Calculated properties

According to rev-vdW-DF2, an ordered monolayer of the alcohol C8H18O (R-OH → RO* + ½ H2, R = octyl) on bare Ta(110) (5.21 molecules per nm², 2 per cell) has a number of gauche bonds in the tails of 0 per cell, a mean number of bonds to the surface of 3 per molecule and a mean bond length from the molecule's O to the surface's Ta of 2.23 Å. At the rev-vdW-DF2 level, an ordered monolayer of the amine C4H11N (R-NH2 → RNH2*, R = butyl) on clean copper (110) surface (3.72 × 10¹⁴ molecules/cm², 1 per cell) shows a number of gauche bonds in the tails of 0 per cell, a mean number of bonds to the surface of 1 per molecule and a bond length from the molecule's N to the surface's Cu of 2.09 Å.